Calculated properties

Cu self-adatom at a close-packed step on Cu(100), Ti impurities filling alternate edge positions / RPBE (remark: the same calculation in r2SCAN+rVV10 missed its lab check on barriers; the added element's arrangement is assumed) / terrace migration energy for hopping, upper terrace 0.536 eV / diffusion barrier for hopping along the lower step edge 0.322 eV / downhill hopping barrier across the step, from the upper edge 0.513 eV / Ehrlich–Schwoebel barrier for hopping (step-descent saddle energy minus terrace saddle energy) -0.161 eV / descent saddle-point energy for the exchange mechanism, relative to the upper-edge adsorption site 0.247 eV / EES (exchange), descent saddle relative to terrace saddle -0.427 eV
isolated Cu adatom at the A-type step (square microfacet) of Ir(111) / PBEsol (remark: the same calculation in r2SCAN+rVV10 missed its lab check on barriers) / terrace migration energy for hopping, upper terrace 0.166 eV / diffusion barrier for hopping along the lower step edge 0.678 eV / downhill hopping barrier across the step, from the upper edge 0.219 eV / Ehrlich–Schwoebel barrier for hopping (step-descent saddle energy minus terrace saddle energy) 0.045 eV